{"formula": "SmSnBi", "sg": "Cmcm, #63", "xc": "r2SCAN+rVV10", "modulus of rigidity (G) [GPa]": 37, "Young's modulus E [GPa]": 92}